Computed values

Al3Sc [Pm-3m], randomly placed P atoms on Al sites, 12.0 per 100 lattice sites, or 16% of the Al sites by GGA-PBEsol -> typical nearest-neighbor distance d(P–P) 3.29 Å, typical interatomic distance from phosphorus to the closest scandium atom 2.71 Å, typical interatomic distance from phosphorus to the closest aluminum atom 2.62 Å, typical nearest-neighbor distance d(Sc–Sc) 3.84 Å, typical interatomic distance from scandium to the closest aluminum atom 2.81 Å, typical nearest-neighbor distance d(Al–Al) 2.80 Å